Computed values

Compound & Space group & Functional & Calculated electronic band gap E_g with SOC included [eV] \\
\hline
TaRhPd intermetallic & Cmcm & DFT-r2SCAN & 0.00 \\
Ti2FeCoIr2Al2 & P-4m2 & DFT-r2SCAN & 0.00 \\
TiMoBi & Cmcm & r²SCAN+rVV10 & 0.00 \\
Sr2TiIrO6 & Fm-3m & DFT-r2SCAN & 0.00 \\
Ra3SrZn2W2O12 & R3m & DFT-HSE06 & 4.36 \\
Na4U3OsN8 & R-3m & DFT-r2SCAN & 0.07 \\
bismuth cobalt selenide BiCoSe2 & R-3m & DFT-HSE06 & 0.00 \\
zirconium telluride Zr2Te3 & C2/m & DFT-HSE06 & 0.00 \\